DFT results

Compound & Space group & Case & Method & Result \\
\hline
CaMg₁₄NiO₁₆ & Pmmm, no. 47 & - & r2SCAN+U & rms displacement at 298 K (Ca, a) 0.051 Å; rms displacement at 298 K (Ca, b) 0.059 Å; rms displacement at 298 K (Ca, c) 0.058 Å; rms displacement at 298 K (Mg, a) 0.067 Å; rms displacement at 298 K (Mg, b) 0.065 Å; rms displacement at 298 K (Mg, c) 0.064 Å \\
MgSn(SO4)2 & C2/m & electrons & r2SCAN + spin-orbit coupling & Seebeck coefficient at 300 K (doping 1e+18 per cm³) -626 μV/K; Seebeck coefficient at 300 K (doping 1e+19 per cm³) -428 μV/K; Seebeck coefficient at 300 K (doping 1e+20 per cm³) -238 μV/K; Seebeck coefficient at 300 K (doping 1e+21 per cm³) -89 μV/K \\
SnNb3S6 & P6322 & holes & HSE06 + spin-orbit coupling & Seebeck coefficient at 300 K (doping 1e+18 per cm³) 12 μV/K; Seebeck coefficient at 300 K (doping 1e+19 per cm³) 12 μV/K; Seebeck coefficient at 300 K (doping 1e+20 per cm³) 11 μV/K; Seebeck coefficient at 300 K (doping 1e+21 per cm³) 9 μV/K \\
ordered Sr₂CuW₀.₅Mo₀.₅O₆ & P4/m, no. 83 & - & r²SCAN & rms displacement at 298 K (Mo, c) 0.065 Å; rms displacement at 298 K (Mo, perpendicular to c) 0.061 Å; rms displacement at 298 K (O, c) 0.105 Å; rms displacement at 298 K (O, perpendicular to c) 0.091 Å \\